Computed values

The band of the torsion of OH bonded to B (mixed with the skeletal bend at B bonded to three O; the lower in wavenumber of 2 such; 2 modes per cell) at the reacting site before the step B-O-H* + Hf(NMe2)4 → B-O-Hf(NMe2)3* + HNMe2 (earlier: BCl3 binds at O-H and loses Cl as HCl, then H2O replaces the grafted group's Cl with OH, releasing HCl (twice)) on α-cristobalite SiO2(101) with 4.9 single silanols per nm² (1.6 nm² cell) was studied in r²SCAN+rVV10 (remark: such values missed their lab check in r2SCAN+rVV10; less sure, as it couples to atoms that were held), where its harmonic wavenumber of the band's lowest mode equals 491 cm-1, its harmonic wavenumber of the band's highest mode equals 511 cm-1, its harmonic wavenumber (as seen by a field normal to the surface) equals 498 cm-1 and its harmonic wavenumber (as seen by a field parallel to the surface) equals 506 cm-1.